Simulation summary

With r²SCAN + Boltzmann transport with a constant mean free path, we obtain for LaTe3 (Cmcm) (r2SCAN structure, axes a < c < b) (remark: not checked against measurements; without dispersion, so weakly bound layers or chains may lie too far apart) a transverse ordinary magnetoresistance Δρ/ρ0 (three-axis mean, B × mean free path = 100 T·nm) of 2.3 %, a transverse ordinary magnetoresistance Δρ/ρ0 (three-axis mean, B × mean free path = 1000 T·nm) of 97 %, an orbital magnetoresistance with field parallel to current (average of three axes, B times mean free path = 100 T nm) of 0.53 % and an orbital magnetoresistance with field parallel to current (average of three axes, B times mean free path = 1000 T nm) of 15 %.
With r²SCAN with spin–orbit coupling + Boltzmann transport with a constant mean free path, we obtain for PdTeI (P42/mmc) (r2SCAN structure) (remark: not checked against measurements; without dispersion, so weakly bound layers or chains may lie too far apart) a transverse ordinary magnetoresistance Δρ/ρ0 (three-axis mean, B × mean free path = 100 T·nm) of 0.71 %, a transverse ordinary magnetoresistance Δρ/ρ0 (three-axis mean, B × mean free path = 1000 T·nm) of 36 %, an orbital magnetoresistance with field parallel to current (average of three axes, B times mean free path = 100 T nm) of 0.43 % and an orbital magnetoresistance with field parallel to current (average of three axes, B times mean free path = 1000 T nm) of 11 %.
Calculations on ZrRu3C (Pm-3m) (r2SCAN structure) with LAK + Boltzmann transport with a constant mean free path (remark: not checked against measurements) yield a transverse ordinary magnetoresistance Δρ/ρ0 (three-axis mean, B × mean free path = 100 T·nm) of 0.37 %, a transverse ordinary magnetoresistance Δρ/ρ0 (three-axis mean, B × mean free path = 1000 T·nm) of 24 %, an orbital magnetoresistance with field parallel to current (average of three axes, B times mean free path = 100 T nm) of 0.025 % and an orbital magnetoresistance with field parallel to current (average of three axes, B times mean free path = 1000 T nm) of 0.81 %.
With r²SCAN with spin–orbit coupling + Boltzmann transport with a constant mean free path, we obtain for A15 Nb3Pt (Pm-3n) (r2SCAN structure) (remark: not checked against measurements; the lattice has imaginary phonons at 295 K in one or more functionals) a transverse ordinary magnetoresistance Δρ/ρ0 (three-axis mean, B × mean free path = 100 T·nm) of 2.9 %, a transverse ordinary magnetoresistance Δρ/ρ0 (three-axis mean, B × mean free path = 1000 T·nm) of 83 %, an orbital magnetoresistance with field parallel to current (average of three axes, B times mean free path = 100 T nm) of 1.0 % and an orbital magnetoresistance with field parallel to current (average of three axes, B times mean free path = 1000 T nm) of 17 %.
Calculations on Zr₅Te₄ (#87) (r²SCAN geometry) with r²SCAN with spin–orbit coupling + Boltzmann transport with a constant mean free path (remark: not checked against measurements) yield a transverse ordinary magnetoresistance Δρ/ρ0 (three-axis mean, B × mean free path = 100 T·nm) of 2.2 %, a transverse ordinary magnetoresistance Δρ/ρ0 (three-axis mean, B × mean free path = 1000 T·nm) of 64 %, an orbital magnetoresistance with field parallel to current (average of three axes, B times mean free path = 100 T nm) of 1.1 % and an orbital magnetoresistance with field parallel to current (average of three axes, B times mean free path = 1000 T nm) of 32 %.
Calculations on Chevrel-phase YMo6S8 (R-3) (r2SCAN structure) with r²SCAN + Boltzmann transport with a constant mean free path (remark: not checked against measurements) yield a transverse ordinary magnetoresistance Δρ/ρ0 (three-axis mean, B × mean free path = 100 T·nm) of 1.2 %, a transverse ordinary magnetoresistance Δρ/ρ0 (three-axis mean, B × mean free path = 1000 T·nm) of 30 %, an orbital magnetoresistance with field parallel to current (average of three axes, B times mean free path = 100 T nm) of 0.46 % and an orbital magnetoresistance with field parallel to current (average of three axes, B times mean free path = 1000 T nm) of 15 %.
With r²SCAN with spin–orbit coupling + Boltzmann transport with a constant mean free path, we obtain for dhcp lanthanum metal (#194) (r²SCAN geometry) (remark: not checked against measurements; the structure isn't fully relaxed; the lattice has imaginary phonons at 295 K in one or more functionals) a transverse ordinary magnetoresistance Δρ/ρ0 (three-axis mean, B × mean free path = 100 T·nm) of 4.1 %, a transverse ordinary magnetoresistance Δρ/ρ0 (three-axis mean, B × mean free path = 1000 T·nm) of 67 %, an orbital magnetoresistance with field parallel to current (average of three axes, B times mean free path = 100 T nm) of 2.2 % and an orbital magnetoresistance with field parallel to current (average of three axes, B times mean free path = 1000 T nm) of 29 %.
With r²SCAN with spin–orbit coupling + Boltzmann transport with a constant mean free path, we obtain for La₃Pd₅Si (#74) (r2SCAN-optimized geometry with lattice parameters a < c < b) (remark: not checked against measurements) a transverse ordinary magnetoresistance Δρ/ρ0 (three-axis mean, B × mean free path = 100 T·nm) of 3.3 %, a transverse ordinary magnetoresistance Δρ/ρ0 (three-axis mean, B × mean free path = 1000 T·nm) of 80 %, an orbital magnetoresistance with field parallel to current (average of three axes, B times mean free path = 100 T nm) of 1.5 % and an orbital magnetoresistance with field parallel to current (average of three axes, B times mean free path = 1000 T nm) of 31 %.